Ga dissolved interstitially in a-SiCN:H with 39% H, mean over cells' lowest sites / r2SCAN+rVV10 on r2SCAN geometries (remark: not checked against measurements; the glass is a bond-switching model; charge or spin leaves the guest in some cells; inside a band) / (3+/2+) level relative to the valence band maximum: -0.40 eV / (2+/+) level relative to the valence band maximum: -0.40 eV